- SiN(CH₃)₂ adsorbate on Si-terminated RhSi(011) with the MnP structure (lattice axes b < a < c): optB88-vdW//rev-vdW-DF2 (remark: the same calculation in rev-vdW-DF2 missed its lab check) formation energy (against CH4(g), NH3(g), SiH4(g) and H2(g)) 0.31 eV
- gas-phase reaction e + RuO₃F₂ → RuO₃F + F⁺ + 2e: ωB97M-V//ωB97X-D3(BJ) (remark: not checked against measurements; the double hybrid and the other functionals disagree; spin-contaminated) thermochemical threshold energy at 0 K 19.07 eV